With DFT (r2SCAN), we obtain for the W-doped Σ7 (321)[-111] symmetric tilt grain boundary of fcc Ir (solute coverage of 1.21 nm⁻²) (remark: this method missed its lab check; the solute's site lies off the boundary plane) a segregation energy at the most favorable segregation site, referenced to the lowest-energy bulk Ir site (negative means segregation is favorable) of -0.01 eV.